Computed values

Ta2O5 [Cmmm], Rh_Ta defect, substituted fraction x = 1/12 | SevenNet-l3i5 (machine-learned potential) | substitution energy 9.07 eV
CuO2Br, (11-20) film, about 9 Å thick (on the ordered crystal's own axes), with Ni for the outermost Cu | GGA-PBEsol | density of states within about 0.2 eV of the Fermi level 0.660 states/eV per atom | spin polarisation near the Fermi level -0.16 % | largest spin moment on one atom 0.713 μB
Rb2LiVO4 [Cmc21], neutral Rb_i defect, 32-site supercell | GGA-PBEsol | net spin moment of the cell 1 μB | largest spin moment on one atom 0.243 μB
RhPdAs [P-62m], (10-10) slab, 5.6 Å thick | r2SCAN meta-GGA | density of states within about 0.2 eV of the Fermi level 0.400 states/eV per atom
Cr2Ag2SbS6 [C2/m] | HLE17 | largest spin moment on one atom 3.265 μB
BaMgBiH [P3m1], neutral H vacancy, 32-atom cell, from the pure elements | GGA-PBEsol | formation energy 0.99 eV
U2Co2In [P4/mbm], (100) slab, 7.3 Å thick | DFT-LDA (remark: doubtful: it includes the strain energy of another functional's geometry) | surface energy 2.03 J/m2
Zr4PdAg [P4/mmm], (101) slab, 12.6 Å thick | vdW-DF (remark: doubtful: it includes the strain energy of another functional's geometry) | surface energy 1.78 J/m2